| Crystal | Case | Functional | Remark | Binding energy offset of the aluminum 2p3/2 photoemission peak from the substrate's own peak [eV] |
|---|---|---|---|---|
| bare α-Al2O3(1-102) | surface Al atom (bonded to 5 O, and to Cl of the adsorbate; 0.1 Å below the adsorbate-free surface's top heavy atom) beside reacted HCl (split into Cl (on Al) and H (on O)), coverage 0.82 per nm² | PBEsol ΔSCF on r²SCAN+rVV10 geometries | its lab check passed, but had no case like this; other products may be lower | 0.08 |